| Formula | Case | Method | Remark | Result |
|---|---|---|---|---|
| adsorbate-free W(110) | reaction Ta(NMe2)5 → Ta(NMe2)4* + NMe2* (dissociative adsorption), 1.13 nm² cell | r2SCAN+rVV10 | this method missed its lab check on barriers; a barrierless path may exist; a lower path may exist; other bonds change too | activation barrier from the start of the path 0.04 eV; saddle-point energy relative to the separated reactants -2.54 eV; ΔE‡_rev 1.04 eV; effective energy barrier (largest climb from any state to any later state on the path) 0.04 eV |
| otherwise clean GaP(110) | reaction AsH2* + H* → AsH* + H2(g) (elimination from an adsorbed fragment; the group's H leaves with the other site's H) at two bonded surface atoms (Ga-AsH2 and P-H), 1.25 nm² cell | RPBE//r2SCAN+rVV10 | not checked against measurements; a lower path may exist | energy barrier 1.76 eV; reverse activation barrier Ea,r with respect to the adsorbed products 1.21 eV |